{"compound": "CdGa4As4S", "space_group": "R3m", "method": "r²SCAN+rVV10", "B0 [GPa]": 72}
{"compound": "ZnCo3Fe8O16", "space_group": "P1", "method": "r²SCAN+U", "B0 [GPa]": 190}
{"compound": "LiPdZn4", "space_group": "Cmcm", "method": "r²SCAN+rVV10", "B0 [GPa]": 102}
{"compound": "Cd2Te3O9", "space_group": "P21/c", "method": "r²SCAN+rVV10", "B0 [GPa]": 91}
{"compound": "L10 NbIr", "lab value": "bulk modulus 301 GPa (CuAu type)", "method": "r²SCAN", "B0 [GPa]": 276}
{"compound": "Pt2Cd", "space_group": "Fd-3m", "method": "r²SCAN+rVV10", "B0 [GPa]": 186}
{"compound": "MgCdSe2", "space_group": "P-4m2", "method": "r²SCAN+rVV10", "B0 [GPa]": 52}
{"compound": "Ga7RhMo8O32", "space_group": "Fmm2", "method": "r²SCAN+U", "B0 [GPa]": 225}
{"compound": "ZrAl3-type Pd3In", "method": "r²SCAN", "B0 [GPa]": 162}
{"compound": "ScHf2Sn", "space_group": "Cmcm", "method": "r²SCAN", "B0 [GPa]": 102}
{"compound": "LiAgIn2S4", "space_group": "I-4", "method": "r²SCAN+rVV10", "B0 [GPa]": 50}
{"compound": "ZnMn11O16", "space_group": "C222", "method": "r²SCAN+U", "B0 [GPa]": 145}
{"compound": "full-Heusler Ni2TiSn", "method": "r²SCAN", "B0 [GPa]": 173}
{"compound": "Er2RhAl4Ge2", "space_group": "I4/mmm", "method": "r²SCAN", "B0 [GPa]": 101}
{"compound": "BaZn2", "space_group": "Imma", "method": "r²SCAN+rVV10", "B0 [GPa]": 34}
{"compound": "Ni7Cu3", "space_group": "R-3m", "method": "r²SCAN", "B0 [GPa]": 199}
{"compound": "CoGa14AlO24", "space_group": "P1", "method": "r²SCAN", "B0 [GPa]": 185}
{"compound": "benitoite-type BaSi4O9", "method": "r²SCAN", "B0 [GPa]": 147}
{"compound": "ThCo2Sn2", "space_group": "P4/nmm", "method": "r²SCAN", "B0 [GPa]": 104}
{"compound": "Sc2MnFe3", "space_group": "R-3m", "method": "r²SCAN", "B0 [GPa]": 96}
{"compound": "LaCuIn", "space_group": "P-62m", "method": "r²SCAN", "B0 [GPa]": 67}
{"compound": "Hf7TaO16", "space_group": "P1", "method": "r²SCAN", "B0 [GPa]": 233}
{"compound": "Mg2O(SO4)", "space_group": "C2/m", "method": "r²SCAN", "B0 [GPa]": 65}
{"compound": "Lu3Zr4N8", "space_group": "C2/m", "method": "r²SCAN", "B0 [GPa]": 203}
{"compound": "CaIn2", "space_group": "P63/mmc", "method": "r²SCAN", "B0 [GPa]": 45}
{"compound": "Sc2SiSe", "space_group": "I41/amd", "method": "r²SCAN+rVV10", "B0 [GPa]": 85}
{"compound": "Fe2Co13", "space_group": "C2/m", "method": "r²SCAN", "B0 [GPa]": 203}
{"compound": "Th2CN", "space_group": "R-3m", "method": "GGA-PBEsol", "B0 [GPa]": 168}
{"compound": "NbNiB2", "space_group": "Pnma", "method": "r²SCAN", "B0 [GPa]": 286}
{"compound": "Pd6Au5As", "space_group": "Immm", "method": "r²SCAN", "B0 [GPa]": 157}
{"compound": "Ti5Si4", "space_group": "P41212", "method": "GGA-PBEsol", "B0 [GPa]": 153}
{"compound": "Fe6Si2B", "space_group": "P-62m", "method": "r²SCAN", "B0 [GPa]": 208}